DFT results

crystal & method & remark & electronic dielectric constant & static dielectric constant \\
\hline
amorphous Zr66Al34 oxide & r²SCAN+rVV10 & a learned potential made the glass & 4.22 & 20.0 \\
(ZnO)$_{0.513}$(GeO$_2$)$_{0.256}$(WO$_3$)$_{0.205}$(Al$_2$O$_3$)$_{0.026}$ glass & r²SCAN+rVV10 & a learned potential made the glass & 3.44 & 10.9 \\
Si$_{0.62}$B$_{0.17}$Y$_{0.11}$Al$_{0.1}$O$_{1.316}$N$_{0.329}$ glass & r²SCAN+rVV10 & a learned potential made the glass & 2.75 & 6.45 \\
Si$_{0.93}$Ba$_{0.07}$O$_{0.321}$N$_{1.073}$ glass & r²SCAN+rVV10 & a learned potential made the glass & 3.66 & 8.61 \\
(SiO$_2$)$_{0.802}$(B$_2$O$_3$)$_{0.198}$ glass & r²SCAN+rVV10 & a learned potential made the glass & 2.17 & 3.73 \\
(ZrO$_2$)$_{0.693}$(Ta$_2$O$_5$)$_{0.261}$(Lu$_2$O$_3$)$_{0.046}$ glass & r²SCAN+rVV10 & a learned potential made the glass & 4.48 & 21.8 \\
(In$_2$O$_3$)$_{0.852}$(SiO$_2$)$_{0.148}$ glass & r²SCAN+rVV10 & a learned potential made the glass & 4.32 & 14.6 \\
(SiO$_2$)$_{0.83}$(P$_2$O$_5$)$_{0.105}$(Y$_2$O$_3$)$_{0.064}$ glass & r²SCAN+rVV10 & a learned potential made the glass & 2.34 & 5.05 \\
Ge$_{35}$Se$_{65}$ glass & r²SCAN+rVV10 & a learned potential made the glass & 6.52 & 9.72 \\
(SnO$_2$)$_{0.59}$(In$_2$O$_3$)$_{0.205}$(MgO)$_{0.205}$ glass & r²SCAN+rVV10 & a learned potential made the glass & 4.13 & 14.7 \\
amorphous B57N31H12 at 2.640 g/cm³ & r²SCAN+rVV10 & a learned potential made the glass & 7.92 & 12.1 \\
amorphous Hf57Nb23Ti20 oxide & r²SCAN+rVV10 & a learned potential made the glass & 4.69 & 21.4 \\